Simulation summary

## aqueous conversion of [Pb(SO4)2(H2O)3]²⁻ (roughly square pyramidal, singlet, ligand bound by 2 sulfuryl O) to [Pb(SO4)2(H2O)2]²⁻ (seesaw, singlet, ligand bound by 2 sulfuryl O), balanced by liquid water; ligand, in any protonation state: sulfate
PBE0-D3(BJ)/SMD//B3LYP-D4 with no outer waters results
remark: not checked against measurements
standard ΔG at 25 °C: -14.7 kJ/mol

## the aqueous conversion of [Sc(C6H5O2)(H2O)6]²⁺ (pentagonal bipyramidal, singlet, ligand bound by 1 phenolic O, protonated at phenolic O) to [Sc(C6H5O2)(H2O)7]²⁺ (dodecahedral, singlet, ligand bound by 1 phenolic O, protonated at phenolic O), balanced by liquid water; ligand, in any protonation state: catecholate
r²SCAN-D4/SMD//B3LYP-D4 with no outer waters results
remark: not checked against measurements
standard ΔG at 25 °C: 8.3 kJ/mol